First-principles data

Within r2SCAN+rVV10, Zn3SeTe2 (P3m1) ((0001) biaxial strain, ε = +2%) is found to have a hole mass (harmonic mean over directions) of 0.292 m_e.
Within PET-OMat-S+D3(BJ) (machine-learned potential), ordered AgTa0.5Nb0.5O3 (R3) ((0001) biaxial strain, ε = +2%) is found to have an energy relative to the unstrained cell of 6.441 meV/atom and a mean in-plane stress, positive in tension of 4.107 GPa.
Rb2FBr (P4/mbm) was studied in HSE06@PBE, where its calculated smallest direct gap equals 4.679 eV.
Within PET-OMat-S (machine-learned potential), ScTaP2Cl2 (R-3m) is found to have a lowest optical phonon at the zone centre (negative if imaginary) of -117.4 cm⁻¹.
Within DFT-PBEsol, KLaHfSnO6 (F-43m) is found to have a volume of 13.5 Å³/atom.
SrHg2As2 (I4/mmm) (using the BaHg2As2 cell parameters) was studied in DFT-PBEsol, where its calculated band gap equals 0.00 eV.
NiAl3 (R-3m) (+1.5% axial strain along [0001] at fixed cross-section) was studied in DFT-PBE, where its mean distance to the nearest neighbour equals 2.573 Å, its shortest distance from Al to its first shell of neighbours equals 2.483 Å and its longest distance from Al to its first shell of neighbours equals 2.863 Å.
cuprite-type Ag2O was studied in MACE-MPA-0 (machine-learned potential), where its shear modulus (Hill average) equals 3.51 GPa, its Young's modulus (Hill average) equals 10.34 GPa, its elastic constant C11 equals 65.06 GPa, its elastic constant C12 equals 58.59 GPa, its elastic constant C44 equals 3.71 GPa and its Poisson's ratio (Hill average) equals 0.472.
A sheet of Ge4SSeTe2 (+1.6% biaxial strain in its plane) was studied in vdW-DF-cx, where its ionization potential equals 4.61 eV.
WO2 (P63/mmc) was studied in optB88-vdW, where its electron effective mass equals 0.56 m_e.
Experimentally, unstrained CdS (sphalerite, F-43m) has a band gap of 2.4 eV. Within DFT-PBE, CdS (P63mc) (+1.5% axial strain along [0001] at fixed cross-section) is found to have a calculated band gap of 1.13 eV.
Ni3Ag2CuSn2 (Pmm2) was studied in DFT (r2SCAN), where its longest distance from Ag to its first shell of neighbours equals 3.165 Å.
Within DFT (r2SCAN), InAl2N3 (Cmc21) (under uniaxial strain of +0.75% in the [001] direction) is found to have an electron effective mass of 0.26 m_e.
RuWCN (Pmn21) was studied in DFT (r2SCAN), where its calculated band gap equals 0.00 eV.
TaWMo2S8 (P3m1) was studied in DFT (r2SCAN) (remark: doubtful: it includes the strain energy of another functional's geometry), where its formation energy equals -1.03 eV/atom.
Within TPSS, BiTe (Fm-3m) ((110) biaxial strain, ε = +1.5%) is found to have a density of states within about 0.2 eV of the Fermi level of 0.841 states/eV per atom.